DFT results

crystal, case, theory, result
wurtzite aluminum nitride, "N self-interstitial (N_i), charge +2, spin 1/2, about C1 symmetry, nucleus: Al with 4 N at 1.86 to 1.90 Å, 4.46 Å from the atom with the most spin", HSE06, quadrupole coupling constant CQ(²⁷Al) -4.17 MHz; EFG asymmetry parameter η 0.38; integrated spin magnetization in the atom's Voronoi volume 0.003 electrons; s-orbital spin population in the atom's PAW sphere 0.001 electrons; p contribution to the site's PAW-sphere spin magnetisation 0.002 electrons; Nd↑ − Nd↓ in the atom's PAW sphere 0.001 electrons
α-aluminum oxide, "pair made of a F atom occupying an O lattice site and an Al monovacancy (FO–VAl), charge -1, spin 1/2, about C1 symmetry, nucleus: Al with 6 O at 1.85 to 1.97 Å, 4.01 Å from the atom with the most spin", DD-PBE0 on HSE06 geometries, quadrupole coupling constant CQ(²⁷Al) 2.59 MHz; integrated spin magnetization in the atom's Voronoi volume 0.005 electrons